First-principles data

I3KSn in R3c, no. 161 was studied in DFT-HSE06, where its theoretical smallest direct gap equals 1.45 eV.
Within G₀W₀@r²SCAN (with r²SCAN's spin-orbit coupling added), LaLiTe2 in R-3m, no. 166 is found to have a theoretical min. direct gap (G0W0, incl. SOC) of 2.80 eV and a theoretical E_g,dir − E_g (G0W0+SOC) of 1.15 eV.
Re4Al11 in P-1 was studied in r²SCAN+rVV10, from the Fermi surface, where its mean plasma energy ħω_p equals 1.71 eV.
B2BaRh2 in I4/mmm, no. 139 was studied in DFT-r2SCAN, where its net magnetic moment μ equals 0.00 μB/atom.
Within the Bethe-Salpeter equation (on r²SCAN's bands), Cs2O7Zr3 in P-42_1m, no. 113 (gap: G0W0) is found to have a S_1 exciton binding energy (BSE) of 0.882 eV, an energy of the first bright exciton relative to the lowest singlet exciton of 0.000 meV, an E(first non-dark singlet) − E(S_1) of 0.000 meV, a total oscillator strength f_tot of the first bright exciton of 0.61 per nm³ and a polarization-maximized oscillator strength of the lowest bright excitonic transition of 0.9 per nm³.
Within r²SCAN, from the Fermi surface, Y3Pd2 in R-3 is found to have a mean plasma energy ħω_p of 1.85 eV.
Within DFT-r2SCAN, Ga7Zr9 in P312, no. 149 is found to have an atomic volume of 19.9 Å³/atom.
monoclinic C5Nb6 was studied in DFT-r2SCAN, where its imaginary part of the interband dielectric function averaged over 800–2500 nm equals 44.4, its ⟨σ_abs⟩/V over the 700–1350 nm band for a small sphere in H₂O equals 3.9 μm² per μm³ and its ⟨σ_abs⟩/V over the 400–700 nm band for a small sphere in H₂O equals 14.2 μm² per μm³.
K2Ni3Te4 in Fmmm, no. 69 was studied in r²SCAN+rVV10 (remark: without LO-TO splitting), where its ω_max(Γ) equals 266 1/cm.
BIr3Sc in Pm-3m, no. 221 was studied in DFT-r2SCAN, where its attenuation length at a wavelength of 30.4 nm from time-dependent DFT equals 10.8 nm, its attenuation length at a wavelength of 58.4 nm from time-dependent DFT equals 5.5 nm, its 30.4 nm reflectivity calculated with time-dependent DFT equals 2.69 % and its 58.4 nm reflectivity calculated with time-dependent DFT equals 23.9 %.
Within DFT-PBEsol, AuSb6Sn3 in R-3m, no. 166 is found to have a ΔE_f of -0.02 eV atom⁻¹.
Within DFT-r2SCAN, Zn3BeS4 in Pmm2 is found to have a mass density of 3.81 g/cm³, an energy relative to competing phases of 19 meV atom⁻¹ and a cohesive energy of 3.53 eV atom⁻¹.